Simulation summary

compound & symmetry & case & functional & remark & result \\
\hline
In$_2$LaRbBr$_6$ & R3, No. 146 & - & HSE06 & - & calculated band gap 3.97 eV \\
Pt$_2$TiSe$_4$Te$_2$ & P-3m1, No. 164 & -2% uniaxial deformation along [11-20] & HSE06+D3(BJ) & - & calculated band gap 0.00 eV \\
MoWTaHf & Cmm2, No. 35 & - & HSE06 & - & volume 17.4 Å³/atom \\
SiC3O8 & C2 & - & N12 & doubtful: it includes the strain energy of another functional's geometry & energy of mixing from SiO2 and CO2 in the P1 structure 29.75 meV/atom \\
TiCsO$_6$I & P312, No. 149 & - & PBEsol & without LO-TO splitting & top optical phonon 669 cm-1 \\
TaGdSbO & P4/nmm, No. 129 & - & HSE06 & - & volume 19.9 Å³/atom \\
Hf$_2$C & P4$_2$/mnm, No. 136 & - & HSE06 & - & calculated band gap 0.00 eV \\
ordered Hg$_{0.75}$Mg$_{0.25}$S & P-43m, No. 215 & - & MS1 & - & energy of formation -0.48 eV/atom \\
TiRaO$_3$ & Pm-3m, No. 221 & - & r2SCAN & - & volume 13.3 Å³/atom \\
CoV$_3$Hf$_2$ & R-3m, No. 166 & -1% uniaxial deformation along [11-20] & r2SCAN & - & density of states within about 0.2 eV of the Fermi level 0.643 states/eV per atom; energy relative to the unstrained cell 0.815 meV/atom; uniaxial stress, positive in tension -1.580 GPa \\
Pt$_3$Ti$_5$ & P-4m2, No. 115 & - & PET-OMat-S (machine-learned potential) & - & volume 15.8 Å³/atom \\
BiSbSSe2 & P3m1 & - & PET-OMAD-S+D3(BJ) (machine-learned potential) & - & energy of formation -0.36 eV/atom \\
AlCuBr$_4$ & I-4, No. 82 & - & PET-MAD-S 1.6 (machine-learned potential) & - & bulk modulus 12 GPa \\
RhScLiAs & F-43m, No. 216 & - & PBEsol & - & energy of formation -0.87 eV/atom \\
ZnAgMg & I4mm, No. 107 & - & PET-OMAD-S (machine-learned potential) & - & elastic constant C44 56.05 GPa; Poisson's ratio (Hill average) 0.367 \\
ScPdNi4 & F-43m & +1.5% uniaxial strain along [110] & SevenNet-0 (machine-learned potential) & - & lowest optical phonon at the zone centre (negative if imaginary) 80.61 cm⁻¹ \\